First-principles data

1. a-InGaZnO4 terminated by OH at an areal density of 6.9 nm⁻², loss peak (mostly the O-H stretch of hydrogen-bonded OH bonded to Ga and In) in the infrared difference spectrum (after less before, reacting groups only, field normal to the surface, 20 cm-1 line width) of the step O-H* + O-SiH2(NHtBu)* → (O)2SiH2* + tBuNH2 (earlier: SiH2(NHtBu)2 binds at O-H and loses NHtBu as tBuNH2), lateral cell size 1.2 nm²: r2SCAN+rVV10 (remark: such values missed their lab check in r2SCAN+rVV10; one small patch, and a learned potential made the glass; the product may have lower forms) harmonic frequency ω 3205 1/cm
2. 2H-MoS2, interstitial hydrogen neighboring molybdenum-site titanium, 2H polytype, at the measured lattice, charge -1, Cs symmetry, local vibrational mode: the highest of 3, mainly a stretch of S-H: r²SCAN (remark: the structure may be metastable in r2SCAN) harmonic frequency ω 2532 1/cm, harmonic frequency with the defect's H replaced by D 1818 1/cm, harmonic frequency with ³⁴S substituted for ³²S at a site 1.35 Å from the defect's H 2530 1/cm
3. otherwise H-covered Si(110), band of the rock of SiH3 bonded to Si (2 modes per cell) at the reacting site after the step Si2H6(g) → Si2H5* + H* (at two bonded surface atoms (bare Si and bare Ge)), 1.3 nm² cell: GGA-PBEsol (remark: the product may have lower forms) intensity-weighted mean harmonic frequency 476 1/cm
4. α-cristobalite SiO2(101) surface with 4.9 single silanol groups per nm², band of the bend of OH bonded to Hf and Si (mixed with the Si-O stretch of OH bonded to Si; bend of OH bonded to Si; 2 modes per cell) at the reacting site before the step Hf-O-H* + Ti(OMe)4 → Hf-O-Ti(OMe)3* + MeOH (earlier: HfCl4 binds at O-H and loses Cl as HCl, then H2O replaces the grafted group's Cl with OH, releasing HCl (three times)), lateral cell size 1.6 nm²: r2SCAN+rVV10 (remark: such values missed their lab check in r2SCAN+rVV10) intensity-weighted mean harmonic frequency 1005 1/cm
5. wurtzite GaN [P63mc], S on N's site next to a vacancy of N, charge 0, Cs symmetry, local vibrational mode: the 3rd highest of 3, in a phonon gap: r²SCAN (remark: its lab check passed, but had no case like this; the structure may be metastable in r2SCAN) harmonic frequency ω 354 1/cm
6. wurtzite AlN [P63mc], Y on Al's site next to interstitial N, charge +2, C1 symmetry, local vibrational mode: the only one, mainly a stretch of N-N: HSE06 at r2SCAN's lattice harmonic frequency ω 1893 1/cm
7. bixbyite Y2O3, yttrium-site silicon neighboring yttrium-site germanium, charge 0, C1 symmetry, local vibrational mode: the highest of 4, mainly a stretch of O-Si: r²SCAN (remark: its lab check passed, but had no case like this) harmonic frequency ω 852 1/cm, harmonic vibrational frequency with silicon-30 substituted for the defect's silicon-28 atom 840 1/cm, ¹⁸O-labelled mode wavenumber in the harmonic approximation (label replacing one ¹⁶O at 1.65 Å from the Si of the defect) 830 1/cm
8. aminated monoclinic HfO2(001), with 3.8 bridging NH2 and 3.8 bridging OH per nm², band of the Hf-N stretch of NH2 bonded to two Hf (one mode per cell) at the reacting site after the step N-H* + MoO2Cl2 → N-MoO2Cl* + HCl, 1.1 nm² cell: GGA-PBEsol (remark: such values missed their lab check in r2SCAN+rVV10; the product may have lower forms; less sure, as it couples to atoms that were held) harmonic frequency ω 487 1/cm